{"compound": "Ag1 Al5", "space_group": "Pmma", "method": "PET-OMat-S (machine-learned potential)", "lowest optical phonon at the zone centre (negative if imaginary) [cm⁻¹]": 65.48}
{"compound": "Al2 Co1 Cu1", "space_group": "P4/mmm", "method": "PET-OMat-S (machine-learned potential)", "lowest optical phonon at the zone centre (negative if imaginary) [cm⁻¹]": 148.6}
{"compound": "In1 N4 Sc3", "space_group": "Pm3̄m", "system": "+1% biaxial strain in the (001) plane", "method": "GGA-PBEsol", "lowest optical phonon at the zone centre (negative if imaginary) [cm⁻¹]": 154.2}
{"compound": "La4InGaN2", "space_group": "P-6m2", "method": "GGA-PBEsol", "lowest optical phonon at the zone centre (negative if imaginary) [cm⁻¹]": 23.27}
{"compound": "La4AsTe7", "space_group": "P-4m2", "method": "GGA-PBEsol", "lowest optical phonon at the zone centre (negative if imaginary) [cm⁻¹]": 31.47}
{"compound": "Si4 Ta5 Zr1", "space_group": "P4/m", "method": "PET-OMat-S (machine-learned potential)", "lowest optical phonon at the zone centre (negative if imaginary) [cm⁻¹]": 89.16}
{"compound": "K1 Na1 O6 Ta2", "space_group": "Amm2", "system": "+3% biaxial strain in the (100) plane, other dimensions held", "method": "GGA-PBEsol", "lowest optical phonon at the zone centre (negative if imaginary) [cm⁻¹]": 62.60, "mean electronic relative permittivity": 4.903, "long-wavelength refractive index (mean over directions)": 2.214}
{"compound": "Np2Rh2Zn", "space_group": "P4/mbm", "method": "GGA-PBEsol", "lowest optical phonon at the zone centre (negative if imaginary) [cm⁻¹]": 43.13}
{"compound": "Cr1 Nb1 Pt6", "space_group": "P4/mmm", "method": "SevenNet-l3i5 (machine-learned potential)", "lowest optical phonon at the zone centre (negative if imaginary) [cm⁻¹]": 31.48}
{"compound": "Zn3SbI3", "space_group": "Pm", "method": "GGA-PBEsol", "lowest optical phonon at the zone centre (negative if imaginary) [cm⁻¹]": 30.01}
{"compound": "C₄H₇BrINS₂", "space_group": "Cc", "system": "at 12 GPa", "method": "r2SCAN+D3(BJ)", "lowest optical phonon at the zone centre (negative if imaginary) [cm⁻¹]": 48.66}
{"compound": "ThCr2Si2-type BaCu₂S₂", "system": "+1.5% uniaxial strain along [110], other dimensions held", "method": "GGA-PBEsol", "lowest optical phonon at the zone centre (negative if imaginary) [cm⁻¹]": 68.41}
{"compound": "Ni12 Si3 Sn1", "space_group": "P4/mmm", "method": "SevenNet-0 (machine-learned potential)", "lowest optical phonon at the zone centre (negative if imaginary) [cm⁻¹]": 60.20}
{"compound": "Cu1 Pt1 Sc1 Tl1", "space_group": "F4̄3m", "method": "PET-OMat-S (machine-learned potential)", "lowest optical phonon at the zone centre (negative if imaginary) [cm⁻¹]": 61.17}
{"compound": "Ge4 Ir1 Rh1", "space_group": "P4/mmm", "method": "PET-OMat-S (machine-learned potential)", "lowest optical phonon at the zone centre (negative if imaginary) [cm⁻¹]": 87.53}
{"compound": "Cd1 Fe2 Mn1", "space_group": "P4/mmm", "method": "GGA-PBEsol", "lowest optical phonon at the zone centre (negative if imaginary) [cm⁻¹]": 126.9}
{"compound": "CdBe7S5Se3", "space_group": "P3m1", "method": "SevenNet-0 (machine-learned potential)", "lowest optical phonon at the zone centre (negative if imaginary) [cm⁻¹]": 32.90}
{"compound": "Zr3PdSi3", "space_group": "C2/m", "method": "PET-OMat-S (machine-learned potential)", "lowest optical phonon at the zone centre (negative if imaginary) [cm⁻¹]": 84.95}
{"compound": "Cr1 Cu7", "space_group": "Fm3̄m", "method": "HSE", "lowest optical phonon at the zone centre (negative if imaginary) [cm⁻¹]": 97.16}
{"compound": "Ba7 Bi2 O2 Sc1", "space_group": "I4/mmm", "method": "MACE-MPA-0 (machine-learned potential)", "lowest optical phonon at the zone centre (negative if imaginary) [cm⁻¹]": -30.82}
{"compound": "Co2 Fe5 Pd1", "space_group": "R3m", "method": "EAM (force field)", "lowest optical phonon at the zone centre (negative if imaginary) [cm⁻¹]": 116.5}
{"compound": "Ge4 Mn1 Ni3 Y2", "space_group": "P4̄m2", "method": "MACE-MPA-0 (machine-learned potential)", "lowest optical phonon at the zone centre (negative if imaginary) [cm⁻¹]": 70.58}
{"compound": "Ba2 Bi1 Nb1 O6", "space_group": "C2/m", "method": "GGA-PBEsol", "lowest optical phonon at the zone centre (negative if imaginary) [cm⁻¹]": 62.41}
{"compound": "Na2PdO3", "space_group": "C2/m", "method": "MACE-MPA-0 (machine-learned potential)", "lowest optical phonon at the zone centre (negative if imaginary) [cm⁻¹]": 116.7}
{"compound": "MgGaF5", "space_group": "P-1", "method": "GGA-PBEsol", "remark": "doubtful", "lowest optical phonon at the zone centre (negative if imaginary) [cm⁻¹]": -141.7}
{"compound": "Ga6AlN2As5", "space_group": "Cm", "method": "PET-OMat-S (machine-learned potential)", "lowest optical phonon at the zone centre (negative if imaginary) [cm⁻¹]": 55.90}
{"compound": "Ca2 Co2 Cu1", "space_group": "Immm", "method": "SevenNet-l3i5 (machine-learned potential)", "remark": "doubtful: it relaxed to a cell whose proportions differ from the given one's by over 8%", "lowest optical phonon at the zone centre (negative if imaginary) [cm⁻¹]": 75.83}
{"compound": "Ta2Pt2AlIn", "space_group": "P-4m2", "method": "SevenNet-l3i5 (machine-learned potential)", "lowest optical phonon at the zone centre (negative if imaginary) [cm⁻¹]": 66.78}
{"compound": "Pb2 S1 Se3 Zn2", "space_group": "Cm", "method": "MACE-MPA-0 (machine-learned potential)", "lowest optical phonon at the zone centre (negative if imaginary) [cm⁻¹]": 18.07}
{"compound": "Ni8 W1", "space_group": "I4/mmm", "method": "GGA-PBEsol", "lowest optical phonon at the zone centre (negative if imaginary) [cm⁻¹]": 151.7}
{"compound": "octafluoronaphthalene (C₁₀F₈)", "method": "r2SCAN+D3(BJ)", "lowest optical phonon at the zone centre (negative if imaginary) [cm⁻¹]": 24.26}
{"compound": "Cd1 Mg1 Si2 Sr1", "space_group": "P4₂/mmc", "method": "PET-OMat-S (machine-learned potential)", "lowest optical phonon at the zone centre (negative if imaginary) [cm⁻¹]": 54.78}